When electrons in Ba2GeS4 [P21/m] is calculated with r2SCAN + spin-orbit coupling, the Seebeck coefficient at 900 K (doping 1e+18 per cm³) is -683 μV/K, the Seebeck coefficient at 900 K (doping 1e+19 per cm³) is -485 μV/K, the Seebeck coefficient at 900 K (doping 1e+20 per cm³) is -289 μV/K and the Seebeck coefficient at 900 K (doping 1e+21 per cm³) is -116 μV/K.
We ran HSE06 + spin-orbit coupling on holes in Ca2PtO4 [Pbam] and found that its Seebeck coefficient at 900 K (doping 1e+18 per cm³) is 781 μV/K, its Seebeck coefficient at 900 K (doping 1e+19 per cm³) is 583 μV/K, its Seebeck coefficient at 900 K (doping 1e+20 per cm³) is 385 μV/K and its Seebeck coefficient at 900 K (doping 1e+21 per cm³) is 190 μV/K.
When holes in the valence band of As1 Cs1 F6 [R-3, No. 148] is calculated with HSE06 + spin-orbit coupling (remark: The holes are so heavy that they may hop rather than move in bands, which the calculation assumes), the Seebeck coefficient at 900 K (doping 1e+18 per cm³) is 940 μV/K, the Seebeck coefficient at 900 K (doping 1e+19 per cm³) is 742 μV/K, the Seebeck coefficient at 900 K (doping 1e+20 per cm³) is 544 μV/K and the Seebeck coefficient at 900 K (doping 1e+21 per cm³) is 345 μV/K.
We ran r2SCAN + spin-orbit coupling on holes in SrPtGe3 [I4mm] (remark: The undoped crystal's own electrons and holes change the coefficient by 10 μV/K or more up to 10²¹ per cm³ at 300 K, up to 10²¹ at 600 K and up to 10²¹ at 900 K, and the second set's often at heavier doping and lower temperature too. Those values, of which some even have their sign reversed, hang on the overlap, and on giving electrons and holes the same relaxation time. HSE06 gives these bands no gap) and found that its Seebeck coefficient at 900 K (doping 1e+18 per cm³) is -10 μV/K, its Seebeck coefficient at 900 K (doping 1e+19 per cm³) is -10 μV/K, its Seebeck coefficient at 900 K (doping 1e+20 per cm³) is -10 μV/K and its Seebeck coefficient at 900 K (doping 1e+21 per cm³) is -10 μV/K.
When n-type conduction in h-YInO3 is calculated with HSE06 + spin-orbit coupling, the Seebeck coefficient at 900 K (doping 1e+18 per cm³) is -522 μV/K, the Seebeck coefficient at 900 K (doping 1e+19 per cm³) is -326 μV/K and the Seebeck coefficient at 900 K (doping 1e+20 per cm³) is -147 μV/K.
We ran HSE06 + spin-orbit coupling on n-type conduction in Ir1 Nb1 O6 Sr2 [C2/m, No. 12] and found that its Seebeck coefficient at 900 K (doping 1e+18 per cm³) is -723 μV/K, its Seebeck coefficient at 900 K (doping 1e+19 per cm³) is -525 μV/K, its Seebeck coefficient at 900 K (doping 1e+20 per cm³) is -327 μV/K and its Seebeck coefficient at 900 K (doping 1e+21 per cm³) is -139 μV/K.
When holes in the valence band of Ge3 Se1 Te2 [P-3m1, No. 164] is calculated with HSE06 + spin-orbit coupling, the Seebeck coefficient at 900 K (doping 1e+18 per cm³) is 125 μV/K, the Seebeck coefficient at 900 K (doping 1e+19 per cm³) is 244 μV/K, the Seebeck coefficient at 900 K (doping 1e+20 per cm³) is 204 μV/K and the Seebeck coefficient at 900 K (doping 1e+21 per cm³) is 96 μV/K.
We ran hybrid DFT (HSE06) on holes in the valence band of Nd1 Se2 Tl1 [R-3m, No. 166] and found that its Seebeck coefficient at 900 K (doping 1e+18 per cm³) is 475 μV/K, its Seebeck coefficient at 900 K (doping 1e+19 per cm³) is 282 μV/K and its Seebeck coefficient at 900 K (doping 1e+20 per cm³) is 120 μV/K.
When n-type conduction in Ca1 O9 Ti4 [P4/n, No. 85] is calculated with r2SCAN + spin-orbit coupling, the Seebeck coefficient at 900 K (doping 1e+18 per cm³) is -720 μV/K, the Seebeck coefficient at 900 K (doping 1e+19 per cm³) is -522 μV/K, the Seebeck coefficient at 900 K (doping 1e+20 per cm³) is -324 μV/K and the Seebeck coefficient at 900 K (doping 1e+21 per cm³) is -128 μV/K.
When holes in the valence band of Co1 O3 Y1 [Pnma, No. 62] is calculated with r2SCAN+U + spin-orbit coupling (remark: The holes are so heavy that they may hop rather than move in bands, which the calculation assumes), the Seebeck coefficient at 900 K (doping 1e+18 per cm³) is 923 μV/K, the Seebeck coefficient at 900 K (doping 1e+19 per cm³) is 727 μV/K, the Seebeck coefficient at 900 K (doping 1e+20 per cm³) is 528 μV/K and the Seebeck coefficient at 900 K (doping 1e+21 per cm³) is 330 μV/K.
When n-type conduction in ZnAl2O4 spinel [Fd-3m, No. 227] is calculated with HSE06 + spin-orbit coupling, the Seebeck coefficient at 900 K (doping 1e+18 per cm³) is -510 μV/K, the Seebeck coefficient at 900 K (doping 1e+19 per cm³) is -314 μV/K and the Seebeck coefficient at 900 K (doping 1e+20 per cm³) is -137 μV/K.
When electrons in LiBeAs [P4/nmm] is calculated with r2SCAN + spin-orbit coupling, the Seebeck coefficient at 900 K (doping 1e+18 per cm³) is -603 μV/K, the Seebeck coefficient at 900 K (doping 1e+19 per cm³) is -408 μV/K, the Seebeck coefficient at 900 K (doping 1e+20 per cm³) is -239 μV/K and the Seebeck coefficient at 900 K (doping 1e+21 per cm³) is -149 μV/K.
When holes in the valence band of Ag1 Ba2 Bi1 [Fm-3m, No. 225] is calculated with r2SCAN + spin-orbit coupling (remark: The undoped crystal's own electrons and holes change the coefficient by 10 μV/K or more up to 10¹⁸ per cm³ at 300 K, up to 10¹⁹ at 600 K and up to 10²⁰ at 900 K, and the second set's often at heavier doping and lower temperature too. Those values, of which some even have their sign reversed, hang on the gap, and on giving electrons and holes the same relaxation time. r2SCAN usually makes a gap too narrow. HSE06 gives these bands a gap of 0.23 eV), the Seebeck coefficient at 900 K (doping 1e+18 per cm³) is -9 μV/K, the Seebeck coefficient at 900 K (doping 1e+19 per cm³) is 26 μV/K, the Seebeck coefficient at 900 K (doping 1e+20 per cm³) is 196 μV/K and the Seebeck coefficient at 900 K (doping 1e+21 per cm³) is 110 μV/K.
We ran r2SCAN + spin-orbit coupling on holes in the valence band of Al2 As4 Ca1 Sr2 [C2/m, No. 12] (remark: The undoped crystal's own electrons and holes change the coefficient by 10 μV/K or more up to 10¹⁸ per cm³ at 600 K and up to 10¹⁹ at 900 K, and the second set's often at heavier doping and lower temperature too. Those values, of which some even have their sign reversed, hang on the gap, and on giving electrons and holes the same relaxation time. r2SCAN usually makes a gap too narrow. HSE06 gives these bands a gap of 0.78 eV) and found that its Seebeck coefficient at 900 K (doping 1e+18 per cm³) is -68 μV/K, its Seebeck coefficient at 900 K (doping 1e+19 per cm³) is 325 μV/K, its Seebeck coefficient at 900 K (doping 1e+20 per cm³) is 270 μV/K and its Seebeck coefficient at 900 K (doping 1e+21 per cm³) is 101 μV/K.
We ran r2SCAN + spin-orbit coupling on n-type conduction in Be1 F4 K1 Li1 [P6_3, No. 173] and found that its Seebeck coefficient at 900 K (doping 1e+18 per cm³) is -583 μV/K, its Seebeck coefficient at 900 K (doping 1e+19 per cm³) is -385 μV/K and its Seebeck coefficient at 900 K (doping 1e+20 per cm³) is -196 μV/K.
We ran HSE06 + spin-orbit coupling on n-type conduction in CsCl-type RhAl and found that its Seebeck coefficient at 900 K (doping 1e+18 per cm³) is -9 μV/K, its Seebeck coefficient at 900 K (doping 1e+19 per cm³) is -9 μV/K, its Seebeck coefficient at 900 K (doping 1e+20 per cm³) is -9 μV/K and its Seebeck coefficient at 900 K (doping 1e+21 per cm³) is -11 μV/K.
When electrons in Zn2Sn2As3P [C2] is calculated with r2SCAN + spin-orbit coupling (remark: The undoped crystal's own electrons and holes change the coefficient by 10 μV/K or more up to 10¹⁸ per cm³ at 900 K, and the second set's often at heavier doping and lower temperature too. Those values hang on the gap, and on giving electrons and holes the same relaxation time. r2SCAN usually makes a gap too narrow. HSE06 gives these bands a gap of 0.95 eV), the Seebeck coefficient at 900 K (doping 1e+18 per cm³) is -284 μV/K, the Seebeck coefficient at 900 K (doping 1e+19 per cm³) is -195 μV/K and the Seebeck coefficient at 900 K (doping 1e+20 per cm³) is -173 μV/K.
We ran r2SCAN + spin-orbit coupling on n-type conduction in F3 Hg1 K1 [Pm-3m, No. 221] (remark: The undoped crystal's own electrons and holes change the coefficient by 10 μV/K or more up to 10¹⁸ per cm³ at 900 K, and the second set's often at heavier doping and lower temperature too. Those values hang on the gap, and on giving electrons and holes the same relaxation time. r2SCAN usually makes a gap too narrow. HSE06 gives these bands a gap of 2.16 eV) and found that its Seebeck coefficient at 900 K (doping 1e+18 per cm³) is -435 μV/K, its Seebeck coefficient at 900 K (doping 1e+19 per cm³) is -316 μV/K and its Seebeck coefficient at 900 K (doping 1e+20 per cm³) is -138 μV/K.
We ran HSE06 + spin-orbit coupling on n-type conduction in Ag1 B1 S2 [R3c, No. 161] and found that its Seebeck coefficient at 900 K (doping 1e+18 per cm³) is -765 μV/K, its Seebeck coefficient at 900 K (doping 1e+19 per cm³) is -566 μV/K, its Seebeck coefficient at 900 K (doping 1e+20 per cm³) is -368 μV/K and its Seebeck coefficient at 900 K (doping 1e+21 per cm³) is -169 μV/K.
When holes in Y6PdBr10 [P-1] is calculated with r2SCAN + spin-orbit coupling (remark: The undoped crystal's own electrons and holes change the coefficient by 10 μV/K or more up to 10¹⁹ per cm³ at 600 K and up to 10²⁰ at 900 K, and the second set's often at heavier doping and lower temperature too. Those values, of which some even have their sign reversed, hang on the gap, and on giving electrons and holes the same relaxation time. r2SCAN usually makes a gap too narrow. HSE06 gives these bands a gap of 0.72 eV), the Seebeck coefficient at 900 K (doping 1e+18 per cm³) is -213 μV/K, the Seebeck coefficient at 900 K (doping 1e+19 per cm³) is -150 μV/K, the Seebeck coefficient at 900 K (doping 1e+20 per cm³) is 213 μV/K and the Seebeck coefficient at 900 K (doping 1e+21 per cm³) is 114 μV/K.
We ran r2SCAN + spin-orbit coupling on holes in ScSbO4 [Cmmm] and found that its Seebeck coefficient at 900 K (doping 1e+18 per cm³) is 717 μV/K, its Seebeck coefficient at 900 K (doping 1e+19 per cm³) is 519 μV/K, its Seebeck coefficient at 900 K (doping 1e+20 per cm³) is 323 μV/K and its Seebeck coefficient at 900 K (doping 1e+21 per cm³) is 150 μV/K.
We ran HSE06 + spin-orbit coupling on holes in the valence band of B6 Cs2 H24 Li1 Y1 [Fm-3, No. 202] and found that its Seebeck coefficient at 900 K (doping 1e+18 per cm³) is 816 μV/K, its Seebeck coefficient at 900 K (doping 1e+19 per cm³) is 617 μV/K, its Seebeck coefficient at 900 K (doping 1e+20 per cm³) is 419 μV/K and its Seebeck coefficient at 900 K (doping 1e+21 per cm³) is 227 μV/K.
When n-type conduction in Sb1 Tb1 [Fm-3m, No. 225] is calculated with hybrid DFT (HSE06), the Seebeck coefficient at 900 K (doping 1e+18 per cm³) is -12 μV/K, the Seebeck coefficient at 900 K (doping 1e+19 per cm³) is -12 μV/K, the Seebeck coefficient at 900 K (doping 1e+20 per cm³) is -13 μV/K and the Seebeck coefficient at 900 K (doping 1e+21 per cm³) is -24 μV/K.
We ran HSE06 + spin-orbit coupling on holes in the valence band of Ag3 Ta1 Te4 [P-43m, No. 215] and found that its Seebeck coefficient at 900 K (doping 1e+18 per cm³) is 642 μV/K, its Seebeck coefficient at 900 K (doping 1e+19 per cm³) is 445 μV/K, its Seebeck coefficient at 900 K (doping 1e+20 per cm³) is 255 μV/K and its Seebeck coefficient at 900 K (doping 1e+21 per cm³) is 100 μV/K.
We ran HSE06 + spin-orbit coupling on n-type conduction in Cd1 In1 Sb1 Te1 [R3m, No. 160] and found that its Seebeck coefficient at 900 K (doping 1e+18 per cm³) is -263 μV/K and its Seebeck coefficient at 900 K (doping 1e+19 per cm³) is -125 μV/K.
When n-type conduction in O12 Sc1 Y7 [C2/c, No. 15] is calculated with r2SCAN + spin-orbit coupling, the Seebeck coefficient at 900 K (doping 1e+18 per cm³) is -584 μV/K, the Seebeck coefficient at 900 K (doping 1e+19 per cm³) is -386 μV/K, the Seebeck coefficient at 900 K (doping 1e+20 per cm³) is -198 μV/K and the Seebeck coefficient at 900 K (doping 1e+21 per cm³) is -54 μV/K.
When holes in the valence band of sulvanite-type Cu3TaSe4 is calculated with HSE06 + spin-orbit coupling, the Seebeck coefficient at 900 K (doping 1e+18 per cm³) is 712 μV/K, the Seebeck coefficient at 900 K (doping 1e+19 per cm³) is 514 μV/K, the Seebeck coefficient at 900 K (doping 1e+20 per cm³) is 319 μV/K and the Seebeck coefficient at 900 K (doping 1e+21 per cm³) is 145 μV/K.
We ran r2SCAN + spin-orbit coupling on holes in CaMgZnF6 [P-31c] (remark: The holes are so heavy that they may hop rather than move in bands, which the calculation assumes) and found that its Seebeck coefficient at 900 K (doping 1e+18 per cm³) is 898 μV/K, its Seebeck coefficient at 900 K (doping 1e+19 per cm³) is 700 μV/K, its Seebeck coefficient at 900 K (doping 1e+20 per cm³) is 501 μV/K and its Seebeck coefficient at 900 K (doping 1e+21 per cm³) is 301 μV/K.
We ran HSE06 + spin-orbit coupling on n-type conduction in Sb3 Sc1 Te6 [R-3m, No. 166] and found that its Seebeck coefficient at 900 K (doping 1e+18 per cm³) is -351 μV/K, its Seebeck coefficient at 900 K (doping 1e+19 per cm³) is -454 μV/K, its Seebeck coefficient at 900 K (doping 1e+20 per cm³) is -270 μV/K and its Seebeck coefficient at 900 K (doping 1e+21 per cm³) is -109 μV/K.
We ran r2SCAN + spin-orbit coupling on holes in the valence band of orthorhombic Y2W3O12 (remark: The holes are so heavy that they may hop rather than move in bands, which the calculation assumes) and found that its Seebeck coefficient at 900 K (doping 1e+18 per cm³) is 856 μV/K, its Seebeck coefficient at 900 K (doping 1e+19 per cm³) is 658 μV/K, its Seebeck coefficient at 900 K (doping 1e+20 per cm³) is 459 μV/K and its Seebeck coefficient at 900 K (doping 1e+21 per cm³) is 262 μV/K.
When n-type conduction in Ni3 O8 Zn2 [C2/m, No. 12] is calculated with HSE06 + spin-orbit coupling, the Seebeck coefficient at 900 K (doping 1e+18 per cm³) is -799 μV/K, the Seebeck coefficient at 900 K (doping 1e+19 per cm³) is -601 μV/K, the Seebeck coefficient at 900 K (doping 1e+20 per cm³) is -403 μV/K and the Seebeck coefficient at 900 K (doping 1e+21 per cm³) is -213 μV/K.
We ran HSE06 + spin-orbit coupling on electrons in grumiplucite (Bi2HgS4) [C2/m] and found that its Seebeck coefficient at 900 K (doping 1e+18 per cm³) is -548 μV/K, its Seebeck coefficient at 900 K (doping 1e+19 per cm³) is -353 μV/K, its Seebeck coefficient at 900 K (doping 1e+20 per cm³) is -178 μV/K and its Seebeck coefficient at 900 K (doping 1e+21 per cm³) is -46 μV/K.